crystal  space group  case  theory  result
ordered Ga$_{0.5}$Al$_{1.5}$O$_{3}$  Imm2  -  HSE06  formation enthalpy -2.84 eV/atom
Ti$_{4}$Nb$_{4}$Pt$_{9}$  I4mm  -  PBEsol  formation enthalpy -0.78 eV/atom
NaMn$_{2}$FeO$_{6}$  Pnma  -  r2SCAN+U  V/N 10.1 Å^3/atom
Ta$_{6}$W$_{20}$Cu  Im$\bar{3}$m  treated as non-magnetic  r2SCAN  V/N 16.2 Å^3/atom